Simulation summary

Formula	Space group	Case	Method	Remark	Result
indium gallium zinc oxide	P2/m, No. 10	(F_i–Al_Ga) defect complex, Ga and Zn ordered in rows, charge -1, atom: Al with 1 F at 1.82 Å and 5 O at 1.87 to 2.09 Å, part of the defect	PBEsol ΔSCF on r2SCAN geometries	such values missed their lab check, which had only other elements	ΔE_B(Al 2p) relative to Al_Ga (q = 0) -0.29 eV
reaction SiOCH(CH3)2* → CH3CH(CH3)O* + Si* on Si-terminated C49-TiSi2(021) (axes a < c < b)	-	-	RPBE//rev-vdW-DF2	not checked against measurements	reaction energy for separately adsorbed reactants and products 0.14 eV
wurtzite BeO	P63mc	Hf on Be's site, charge +2	DFT (r2SCAN)	-	Hf-O bond length (3 nearest O atoms) 1.91 Å; Hf–O distance (4th nearest O atom) 1.95 Å
ZrCp(NMe2)3 adsorbed on α-cristobalite SiO2(101) with 4.9 single silanols per nm²	-	coverage 0.61 per nm², reacted: ZrC11H24N3 (with H from the surface, on O)	HSE06-D3//r2SCAN+rVV10	the same calculation in r2SCAN+rVV10 missed its lab check; other products may be lower	reactive adsorption energy from the gas (negative if exothermic) -2.31 eV
bare (111) surface of cubic bixbyite Y2O3	-	surface Y atom (bonded to 5 O; 0.8 Å below the surface's top heavy atom; one of 12 alike)	r2SCAN on r2SCAN+rVV10 geometries	-	Y Bader charge (ground state) 2.18 e; final-state Bader charge of Y, including the core-hole charge 2.48 e; range (max − min) of Y 3d5/2 shifts over like atoms in the initial-state approximation 0.38 eV
the reaction Ta(HCl)(NH2)* → Ta(NH2)* + HCl* on N-terminated ε-TaN(10-11)	-	-	r2SCAN+rVV10//rev-vdW-DF2	the same calculation in rev-vdW-DF2 missed its lab check; freeing the products takes more than this barrier; the barrier may be far too high, as the path may not begin at the reactant's lowest pose; a reactant or product has no intact minimum; further bonds break past the saddle	activation energy from the adsorbed reactant 0.45 eV
Si(111), with one OH on each top Si atom	-	band of the bend of OH bonded to Si (mixed with the motion of the slab's own bonds; 9 modes per cell), 1.2 nm² cell	r2SCAN+rVV10	an idealized termination	intensity-weighted average harmonic wavenumber 943 1/cm; harmonic frequency of the deuterated isotopologue (D replacing H) 697 1/cm
indium(III) phosphide	F-43m, No. 216	Bi on P's site at the intrinsic stacking fault on (111), net charge 0, measured from its energy on the bulk site	HSE06 on r2SCAN geometries (VASP)	not checked against measurements	segregation energy E_seg (negative if favourable) in locally hexagonal stacking, 0.4 Å from the fault centre on the anion-face side -0.004 eV; relative energy of the site with local hexagonal stacking 3.0 Å from the fault midplane on the cation-face side -0.006 eV
a bilayer of H-WSTe (Te-W-S from the bottom) on WSe2 sliding from AbA BaB to AbA CbC stacking	-	sites lettered from the bottom, anions in capitals, strained to a common lattice	DFT (LDA)	not checked against measurements	max. interlayer shear stress (initial stacking AbA BaB) 1066 MPa
non-crystalline HfO2 with 6.7 surface OH groups per square nanometer	-	reaction O-H* + HfCp(OMe)3 → O-Hf(OMe)3* + CpH (HfCp(OMe)3 = (cyclopentadienyl)trimethoxohafnium), 10 Pa gas pressure, 1.19 nm² cell	transition-state theory on optB88-vdW//r2SCAN+rVV10	r2SCAN+rVV10 missed its lab check on sticking probabilities; one patch of a glass that a learned potential made; with estimated vibrations	log10(k/s⁻¹) from the adsorbed state at 250 °C 4.7
platinum zinc phosphide Pt5ZnP	P4/mmm, No. 123	relaxed using the r2SCAN functional	r2SCAN + Boltzmann transport with a constant relaxation time	this method missed its lab check on Hall coefficients for a constant mean free path	ordinary Hall coefficient for B ∥ a and ω_cτ ≪ 1 at 295 K (R_H < 0 for electrons) 4.50 ×10⁻¹⁰ m³/C; initial slope dρ_H/dB of the ordinary Hall resistivity at 295 K for B ∥ c (negative if electron-like) 1.47 ×10⁻¹⁰ m³/C; orientationally averaged weak-field ordinary Hall coefficient at 295 K 3.49 ×10⁻¹⁰ m³/C
ordered Hf0.5Zr0.5O2	Cmmm, No. 65	Er_Hf	r2SCAN with HSE06 band edges + a polaron self-interaction correction	the host's gap may be too narrow; this method missed its lab check; 4f levels left out	acceptor ionization energy (-/0) 0.60 eV; E_CBM - E(-/0) 4.70 eV